Computed values

* In3Ag4Li2(010) in C2/m: r2SCAN work function 4.14 eV
* PbTlRh3S2(01-15) in R-3m: r2SCAN+rVV10 work function 4.62 eV
* Fe7Al3 in C2/m, (010) surface: r2SCAN work function 4.59 eV
* NdAg6Zn6 in Immm, (100) surface: r2SCAN work function 4.08 eV
* NiGdSi2(110) in Cmcm: r2SCAN work function 3.17 eV
* cubic antiperovskite AlLa3N(211): r2SCAN+rVV10 work function 2.62 eV
* Zr9C4O2(10-2) in C2/m: r2SCAN work function 3.13 eV
* Bi3GaPd12(114) in P4/mmm: r2SCAN work function 4.55 eV
* Th4Os2I3 in P-3m1, (0001) surface: r2SCAN+rVV10 work function 4.49 eV
* Nb4ScC4(100) in I4/m: r2SCAN work function 3.26 eV
* V2Nb(100) in Fd-3m: r2SCAN work function 3.85 eV
* Co3LaSi2(110) in Imma, spin-restricted: r2SCAN work function 3.88 eV
* Ti4As3(110) in I-43d: PBEsol work function 3.30 eV
* AlHf4C2(130) in Cmcm: r2SCAN work function 3.93 eV
* AuRuSb6(010) in C2/m: r2SCAN+rVV10 work function 4.64 eV
* B2 CoFe(210): r2SCAN work function 4.33 eV
* PdHf(010) in Cmcm: r2SCAN work function 4.06 eV
* Hf2Si(112) in I4/mcm: PBEsol work function 3.63 eV
* ZnZrGe2(113) in P4/nmm: r2SCAN work function 4.33 eV
* Ir3Mg2Si(20-25) in R-3m: r2SCAN work function 4.21 eV
* ZnLa3N(100) in Pnma: r2SCAN work function 2.33 eV
* Mg2Ru5B4 in Pbam, (110) surface: r2SCAN work function 4.63 eV
* Sc5Cu4Ag in P4/mmm, (110) surface: r2SCAN+rVV10 work function 3.68 eV
* Ti3Se4 in P63/m, (11-20) surface: PBEsol work function 4.46 eV
* CuEr3Ge3(001) in C2/m: r2SCAN work function 4.39 eV
* MnP-type PtSi(011): LDA work function 5.05 eV; vs expt.: PtSi (Pnma): work function = 4.97 eV
* NbSe3(201) in P2_1/m: r2SCAN+rVV10 work function 5.15 eV
* Ti5O2(100) in C2/c: r2SCAN work function 3.15 eV
* Pd2CeAs2(105) in I4/mmm: r2SCAN work function 3.55 eV
* Ga2CuBa3(130) in C2/c: r2SCAN work function 2.09 eV
* α-Ta5Si3 in I4/mcm, (321) surface: r2SCAN work function 4.29 eV
* Sn2Co3(01-12) in R-3m: r2SCAN work function 4.46 eV